Si(111) with one Cl bonded to every outermost Si atom, etch step Cl2(g) → Cl (held as an anion, near the surface but with no covalent bond to it) + Cl (on its neighbour Si and the site's own Si), with the surface's Si-Si (the named bond) parted (the first reaction of Cl2 near the Si-Si back bond of (*Si)2SiCl2; once the site has reacted with 1 Cl2), 1.15 nm² cell / r2SCAN+rVV10 (remark: an adsorbed atom starts beneath the surface; includes the strain of a crowded layer) / Cl-Cl distance at the transition state (a bond that the reaction breaks) 2.07 Å / lower bound on the transition state's imaginary frequency 104 cm-1
exchange reaction SiH₂Cl₂(g) + SiH₃N(CH₃)₂(g) → SiHCl₂N(CH₃)₂(g) + SiH₄(g) / CCSD(T)//ωB97X-D3(BJ) (remark: not checked against measurements; part of the path wasn't followed, so the barrier may be higher) / activation enthalpy at 298 K (from separated reactants, singlet path) 72.7 kJ/mol
ClF₃ on clean Mo(110), coverage 0.89 per nm², reacted: split into Cl (on Mo) and 3 × F (on Mo), 3 Cl-F bonds opened / rev-vdW-DF2 (remark: the same calculation in r2SCAN+rVV10 missed its lab check) / reactive adsorption energy from the gas (negative if exothermic) -12.78 eV
monoclinic hafnium oxide, C–Sr complex (C_O–Sr_Hf), charge -1, at a 3-fold site of O, C1 symmetry / RPBE at r2SCAN's lattice / bond length C-O (at the defect) 1.476 Å